| formula | space group | system | functional | result |
|---|---|---|---|---|
| PbSe (lead monoselenide) | - | isolated sheet, strained -2% along both in-plane axes | HSE06 hybrid DFT | calculated direct gap E_g,dir 1.540 eV |
| monoclinic Zr5HfN6 | C2/m | +1% equibiaxial strain in (100) | DFT (PBEsol) | maximum first-shell Zr–neighbour separation r_max 2.320 Å; lattice strain perpendicular to the (100) planes -0.621 % |